Q: What does DFT-r2SCAN give for SrCa2RhIn (P4/mmm)?
A: The net magnetic moment μ is 0.17 μB/atom.

Q: What does DFT-r2SCAN give for VAlB4 (Immm)?
A: The net magnetic moment μ is 0.00 μB/atom.

Task: estimate the r²SCAN+rVV10 result for CuOsCl6 (C2/m).
Answer: net magnetic moment μ 0.00 μB/atom

Q: What does r²SCAN+U give for TlCrWO6 (P312)?
A: The net magnetic moment μ is 0.00 μB/atom.

Task: estimate the DFT-r2SCAN result for LaGd3S6 (P2_1/m).
Answer: net magnetic moment μ 0.00 μB/atom

Q: What does DFT-r2SCAN give for Ti4AlSb (C2/m)?
A: The net magnetic moment μ is 0.11 μB/atom.

Q: What does DFT-r2SCAN give for Ba3BiSc2O9 (P-3m1)?
A: The net magnetic moment μ is 0.07 μB/atom.

Task: estimate the DFT-r2SCAN result for ScHf2Ni9 (P4/mmm).
Answer: net magnetic moment μ 0.01 μB/atom

Task: estimate the DFT-r2SCAN result for HfMnCo2Ir2Ga2 (P-4m2).
Answer: net magnetic moment μ 0.65 μB/atom

Q: What does DFT-r2SCAN give for MnFeGe (P-3m1)?
A: The net magnetic moment μ is 0.56 μB/atom.

Task: estimate the r²SCAN+U result for Ra2CuO3 (Immm).
Answer: net magnetic moment μ 0.00 μB/atom

Q: What does r²SCAN+U+rVV10 give for KCoInCl6 (C2)?
A: The net magnetic moment μ is 0.00 μB/atom.